Computed values

Crystal; Symmetry; Case; Theory; Remark; Result; experimental value
Ag5 Cu2; No. 12; neutral Ag on the Cu site (Ag_Cu), 35-atom simulation cell, Cu-rich chemical potentials; r²SCAN; -; defect formation enthalpy ΔH_f -0.06 eV; -
Hf2 Mo3 Si4(1 0 0); No. 14; 12.5 Å thick layer; vdW-DF3-opt2; -; computed energy band gap 0.00 eV; -
B3 Nb1 Sc1; No. 63; neutral vacancy on the Nb sublattice (V_Nb), 50-atom cell, μ_i = μ_i(pure element); r²SCAN+SOC; doubtful: it includes the strain energy of another functional's geometry; defect formation enthalpy ΔH_f 5.27 eV; -
Ga6 La1(1 0 1); No. 125; 9.4 Å thick layer; GGA-PBEsol; -; "avg. NN distance r_NN 2.568 Å; extent of the slab's atomic coordinates along the surface normal 9.026 Å; minimum atomic pair distance r_min 2.439 Å"; -
Al5 Co1 Cu3 Ni1; No. 99; -; PET-OMat-S (machine-learned potential); -; "single-crystal elastic constant C44 96.39 GPa; isotropic Poisson ratio (VRH) 0.330"; -
LiGaO2 (lithium metagallate); No. 122; (1 1 0) surface plane, 9.5 Å thick layer; HSE; -; computed E_g (direct) 4.391 eV; bulk LiGaO2 (orthorhombic, Pna21): band gap = 5.6 eV
Cd1 Ge1 O4 Zn1; No. 63; neutral vacancy on the O sublattice (V_O) (4-fold site), 28-atom cell, μ_i = μ_i(pure element); HSE; -; defect formation enthalpy ΔH_f 3.76 eV; -
La2AgSi; P21/m; (010) surface, 4.4 Å film; PET-MAD-S 1.6 (machine-learned potential); -; surface energy 0.88 J m-2; -